{"formula": "anti-aligned MgCl2-on-SnS2 bilayer in the AbC BaC registry", "case": "stacking listed bottom to top, anions in uppercase, layers strained to a common in-plane lattice constant", "xc": "HSE06 on r2SCAN+rVV10 geometries", "remark": "not checked against measurements", "valence band maximum relative to the vacuum above (at 0.28 of the way from Γ to M) [eV]": -7.302, "share of the valence band maximum on layer 1 from the bottom [%]": 100, "share of the valence band maximum on layer 2 from the bottom [%]": 0.00, "conduction band minimum relative to the vacuum above (at M) [eV]": -4.855, "share of the conduction band minimum on layer 1 from the bottom [%]": 100, "share of the conduction band minimum on layer 2 from the bottom [%]": 0.00}
{"formula": "product complex of the gas-phase protolysis Ni(CH2CHCH2)Cp + CH3CH2OH → Ni(CH2CHCH2)(CH3CH2O) + CpH", "case": "spin multiplicity 1", "xc": "ωB97X-D3(BJ)", "H-C distance (bond that the reaction forms) [Å]": 1.10, "H-C Mayer bond order (bond that the reaction forms)": 0.91}
{"formula": "bare W(100) surface", "case": "one impact of a neutral 15 eV He atom, impacting along the normal, in-plane distances 1.18 Å from the uppermost W and 1.37 Å from an W 1.5 Å below the top, at 0 K", "xc": "PBEsol on r2SCAN geometries", "remark": "not checked against measurements; a longer run might end differently; one trajectory, not a mean; too near zero to tell its sign", "lasting energy change (of the relaxed slab holding the He and whatever left it, at rest, over the untouched slab and the free projectile) [eV]": 0.26}
{"formula": "Mo(110)-(2×1) with 0.5 ML of O in threefold hollow sites", "case": "O atom (bonded to C, and to 2 Mo of the surface; one of 2 alike) of intact adsorbed tricarbonyl(1,3-cyclohexadiene)ruthenium, 0.89 nm⁻² coverage", "xc": "r2SCAN+rVV10", "remark": "a bond of the surface opens", "bond length O-C [Å]": 1.33, "shortest bond length O-Mo (to the surface) [Å]": 2.16, "longest bond length O-Mo (to the surface) [Å]": 2.18, "height above the adsorbate-free surface's top heavy atom [Å]": 0.6}